Simulation summary

one He atom on free-standing monolayer h-BN with a six-atom hole (one ring) whose 6 rim atoms each carry one H was studied in transition-state theory on RPBE-D3(0) on r2SCAN+rVV10 geometries (remark: not checked against measurements; rough, by a factor of ten or more; no tunnelling), where its log10(rate/s⁻¹) for single-pore barrier crossing from the gas (p = 1 bar, T = 25 °C) equals 1.1 and its log10(rate/s⁻¹) for single-pore barrier crossing from the gas (p = 1 bar, T = 400 °C) equals 4.4. a lone P atom on a single substrate-free layer of pristine 2D h-BN was studied in transition-state theory on RPBE-D3(0) on r2SCAN+rVV10 geometries (remark: not checked against measurements; bonds of the sheet break open; the guest pulls one of the sheet's atoms from its place; the atom probably desorbs more easily than it passes; assumes that the spin changes freely; rough, by a factor of ten or more; no tunnelling), where its log10 of the jump frequency in s⁻¹ from the landing site over the through-membrane barrier at 25 °C equals -87.5 and its log10 of the jump frequency in s⁻¹ from the landing site over the through-membrane barrier at 400 °C equals -33.1. Within transition-state theory on RPBE-D3(0) on r2SCAN+rVV10 geometries, one Ne atom on free-standing pristine monolayer 1T-PtSe2 (remark: not checked against measurements; bonds of the sheet break open; may not be converged; rough, by a factor of ten or more; no tunnelling) is found to have a log10(rate/s⁻¹) for single-pore barrier crossing from the gas (p = 1 bar, T = 25 °C) of -90.6 and a log10(rate/s⁻¹) for single-pore barrier crossing from the gas (p = 1 bar, T = 400 °C) of -36.6. an isolated CO molecule on unsupported graphene with a V$_{6}$ pore (one hexagon removed) lined by 6 O atoms in place of C was studied in transition-state theory on r2SCAN+rVV10 (remark: not checked against measurements; rough, by a factor of ten or more; no tunnelling), where its log10(rate/s⁻¹) for single-pore barrier crossing from the gas (p = 1 bar, T = 25 °C) equals 4.2, its per-pore permeation prefactor as log₁₀(A/s⁻¹), from the free gas at 25 °C and 1 bar equals 4.5, its log10(rate/s⁻¹) for single-pore barrier crossing from the gas (p = 1 bar, T = 400 °C) equals 4.9 and its per-pore permeation prefactor as log₁₀(A/s⁻¹), from the free gas at 400 °C and 1 bar equals 5.1. Within transition-state theory on r2SCAN+rVV10, one Ar atom on free-standing graphene with a six-atom hole (one ring) (remark: not checked against measurements; rough, by a factor of ten or more; no tunnelling) is found to have a log10(rate/s⁻¹) for single-pore barrier crossing from the gas (p = 1 bar, T = 25 °C) of -0.1, a per-pore permeation prefactor as log₁₀(A/s⁻¹), from the free gas at 25 °C and 1 bar of 6.2, a log10(rate/s⁻¹) for single-pore barrier crossing from the gas (p = 1 bar, T = 400 °C) of 3.6 and a per-pore permeation prefactor as log₁₀(A/s⁻¹), from the free gas at 400 °C and 1 bar of 6.3. a lone Cl atom on a single substrate-free layer of pristine 2D h-BN was studied in transition-state theory on r2SCAN+rVV10 (remark: not checked against measurements; bonds of the sheet break open; the atom probably desorbs more easily than it passes; rough, by a factor of ten or more; no tunnelling), where its log10 of the jump frequency in s⁻¹ from the landing site over the through-membrane barrier at 25 °C equals -147.9, its log10 of the prefactor for crossing the barrier through the sheet in s⁻¹ (from where it lands, 25 °C) equals 11.0, its log10 of the jump frequency in s⁻¹ from the landing site over the through-membrane barrier at 400 °C equals -59.3 and its log10 of the prefactor for crossing the barrier through the sheet in s⁻¹ (from where it lands, 400 °C) equals 11.1. one Xe atom on free-standing graphene with a six-atom hole (one ring) whose 6 rim atoms each carry one H was studied in transition-state theory on HSE06-D3(BJ) on r2SCAN+rVV10 geometries (remark: not checked against measurements; rough, by a factor of ten or more; no tunnelling), where its log10(rate/s⁻¹) for single-pore barrier crossing from the gas (p = 1 bar, T = 25 °C) equals -66.3 and its log10(rate/s⁻¹) for single-pore barrier crossing from the gas (p = 1 bar, T = 400 °C) equals -26.2. Within transition-state theory on HSE06-D3(BJ) on r2SCAN+rVV10 geometries, Ne/graphene (one Ne atom, pristine free-standing sheet) (remark: not checked against measurements; bonds of the sheet break open; rough, by a factor of ten or more; no tunnelling) is found to have a log10(rate/s⁻¹) for single-pore barrier crossing from the gas (p = 1 bar, T = 25 °C) of -270.0 and a log10(rate/s⁻¹) for single-pore barrier crossing from the gas (p = 1 bar, T = 400 °C) of -116.3. Within transition-state theory on HSE06-D3(BJ) on r2SCAN+rVV10 geometries, a single H$_{2}$O molecule on free-standing 1L h-BN with a triangular N-centred four-atom vacancy whose 6 edge atoms are replaced by O (remark: not checked against measurements; rough, by a factor of ten or more; no tunnelling) is found to have a log10(rate/s⁻¹) for single-pore barrier crossing from the gas (p = 1 bar, T = 25 °C) of -5.3 and a log10(rate/s⁻¹) for single-pore barrier crossing from the gas (p = 1 bar, T = 400 °C) of 0.2. one Ne atom on free-standing monolayer 1H-WS2 with two S vacancies, one in each face and as close as they can be was studied in transition-state theory on RPBE-D3(0) on r2SCAN+rVV10 geometries (remark: not checked against measurements; bonds of the sheet break open; new bonds form within the sheet; rough, by a factor of ten or more; no tunnelling), where its log10(rate/s⁻¹) for single-pore barrier crossing from the gas (p = 1 bar, T = 25 °C) equals -115.4 and its log10(rate/s⁻¹) for single-pore barrier crossing from the gas (p = 1 bar, T = 400 °C) equals -47.5. one N$_{2}$ molecule on a suspended pristine bilayer of hexagonal SiO$_{2}$ was studied in transition-state theory on rev-vdW-DF2 on r2SCAN+rVV10 geometries (remark: not checked against measurements; rough, by a factor of ten or more; no tunnelling), where its log10(rate/s⁻¹) for single-pore barrier crossing from the gas (p = 1 bar, T = 25 °C) equals -9.5 and its log10(rate/s⁻¹) for single-pore barrier crossing from the gas (p = 1 bar, T = 400 °C) equals -1.4. Within transition-state theory on RPBE-D3(0) on r2SCAN+rVV10 geometries, one He atom on free-standing pristine monolayer 1T-HfS2 (remark: not checked against measurements; bonds of the sheet break open; rough, by a factor of ten or more; no tunnelling) is found to have a log10(rate/s⁻¹) for single-pore barrier crossing from the gas (p = 1 bar, T = 25 °C) of -51.9 and a log10(rate/s⁻¹) for single-pore barrier crossing from the gas (p = 1 bar, T = 400 °C) of -19.2. Within transition-state theory on r2SCAN+rVV10, one Ar atom on free-standing pristine monolayer 1H-MoSe2 (remark: not checked against measurements; rough, by a factor of ten or more; no tunnelling) is found to have a log10(rate/s⁻¹) for single-pore barrier crossing from the gas (p = 1 bar, T = 25 °C) of -182.3, a per-pore permeation prefactor as log₁₀(A/s⁻¹), from the free gas at 25 °C and 1 bar of 5.0, a log10(rate/s⁻¹) for single-pore barrier crossing from the gas (p = 1 bar, T = 400 °C) of -77.6 and a per-pore permeation prefactor as log₁₀(A/s⁻¹), from the free gas at 400 °C and 1 bar of 5.3. Within transition-state theory on r2SCAN+rVV10, one Ar atom on free-standing monolayer h-BN with a six-atom hole (one ring) whose 6 rim atoms each carry one H (remark: not checked against measurements; rough, by a factor of ten or more; no tunnelling) is found to have a log10(rate/s⁻¹) for single-pore barrier crossing from the gas (p = 1 bar, T = 25 °C) of -22.1, a per-pore permeation prefactor as log₁₀(A/s⁻¹), from the free gas at 25 °C and 1 bar of 5.8, a log10(rate/s⁻¹) for single-pore barrier crossing from the gas (p = 1 bar, T = 400 °C) of -6.4 and a per-pore permeation prefactor as log₁₀(A/s⁻¹), from the free gas at 400 °C and 1 bar of 6.0. Within transition-state theory on r2SCAN+rVV10, one Ne atom on free-standing monolayer h-BN with a divacancy (remark: not checked against measurements; bonds of the sheet break open; rough, by a factor of ten or more; no tunnelling) is found to have a log10(rate/s⁻¹) for single-pore barrier crossing from the gas (p = 1 bar, T = 25 °C) of -40.2, a per-pore permeation prefactor as log₁₀(A/s⁻¹), from the free gas at 25 °C and 1 bar of 6.0, a log10(rate/s⁻¹) for single-pore barrier crossing from the gas (p = 1 bar, T = 400 °C) of -14.2 and a per-pore permeation prefactor as log₁₀(A/s⁻¹), from the free gas at 400 °C and 1 bar of 6.2. the system of one Se atom and an unsupported graphene layer with one vacant C site was studied in transition-state theory on HSE06-D3(BJ) on r2SCAN+rVV10 geometries (remark: not checked against measurements; only between two bound sites, not for getting free; rough, by a factor of ten or more; no tunnelling), where its log10 of the jump frequency in s⁻¹ from the landing site over the through-membrane barrier at 25 °C equals -55.3 and its log10 of the jump frequency in s⁻¹ from the landing site over the through-membrane barrier at 400 °C equals -17.5. Within transition-state theory on r2SCAN+rVV10, a single Kr atom on a pristine freestanding hexagonal SiO$_{2}$ bilayer (remark: not checked against measurements; rough, by a factor of ten or more; no tunnelling) is found to have a log10(rate/s⁻¹) for single-pore barrier crossing from the gas (p = 1 bar, T = 25 °C) of -24.9, a per-pore permeation prefactor as log₁₀(A/s⁻¹), from the free gas at 25 °C and 1 bar of 5.3, a log10(rate/s⁻¹) for single-pore barrier crossing from the gas (p = 1 bar, T = 400 °C) of -7.9 and a per-pore permeation prefactor as log₁₀(A/s⁻¹), from the free gas at 400 °C and 1 bar of 5.5. one Kr atom on free-standing monolayer h-BN with a triangular nine-atom hole (six B and three N) whose 9 rim atoms each carry one H was studied in transition-state theory on HSE06-D3(BJ) on r2SCAN+rVV10 geometries (remark: not checked against measurements; rough, by a factor of ten or more; no tunnelling), where its log10(rate/s⁻¹) for single-pore barrier crossing from the gas (p = 1 bar, T = 25 °C) equals 2.9 and its log10(rate/s⁻¹) for single-pore barrier crossing from the gas (p = 1 bar, T = 400 °C) equals 4.9. one He atom on free-standing graphene with a divacancy whose 4 rim atoms are replaced by N was studied in transition-state theory on HSE06-D3(BJ) on r2SCAN+rVV10 geometries (remark: not checked against measurements; rough, by a factor of ten or more; no tunnelling), where its log10(rate/s⁻¹) for single-pore barrier crossing from the gas (p = 1 bar, T = 25 °C) equals -23.0 and its log10(rate/s⁻¹) for single-pore barrier crossing from the gas (p = 1 bar, T = 400 °C) equals -6.5. one Ne atom on free-standing pristine monolayer 1T-HfS2 was studied in transition-state theory on rev-vdW-DF2 on r2SCAN+rVV10 geometries (remark: not checked against measurements; bonds of the sheet break open; may not be converged; rough, by a factor of ten or more; no tunnelling), where its log10(rate/s⁻¹) for single-pore barrier crossing from the gas (p = 1 bar, T = 25 °C) equals -62.8 and its log10(rate/s⁻¹) for single-pore barrier crossing from the gas (p = 1 bar, T = 400 °C) equals -24.3. Within transition-state theory on RPBE-D3(0) on r2SCAN+rVV10 geometries, an isolated Br atom on suspended monolayer h-BN with one B monovacancy (remark: not checked against measurements; the atom probably desorbs more easily than it passes; rough, by a factor of ten or more; no tunnelling) is found to have a log10 of the jump frequency in s⁻¹ from the landing site over the through-membrane barrier at 25 °C of -27.8 and a log10 of the jump frequency in s⁻¹ from the landing site over the through-membrane barrier at 400 °C of -5.7.